DFT results

r²SCAN run on Co₃RhCu₄Al₈ (Imm2, no. 44) finished: density = 6.274 g/cm³, mean distance to the nearest neighbour = 2.483 Å, lattice constant a = 4.999 Å, lattice constant b = 7.897 Å, lattice constant c = 10.05 Å, mean distance from Rh to its 14 nearest neighbours = 2.715 Å